SiGe2N4 (Imma, No. 74) by PBEsol -> ΔE_mix vs. Fd-3m Si3N4 and Fd-3m Ge3N4 -6.073 meV per atom
SiGe5N8 (R-3m, No. 166) by LDA (remark: doubtful: it includes the strain energy of another functional's geometry) -> ΔE_mix vs. Fd-3m Si3N4 and Fd-3m Ge3N4 0.568 meV per atom
Si3Ge3N8 (R-3m, No. 166) by rev-vdW-DF2 (remark: doubtful: it includes the strain energy of another functional's geometry) -> ΔE_mix vs. Fd-3m Si3N4 and Fd-3m Ge3N4 -25.12 meV per atom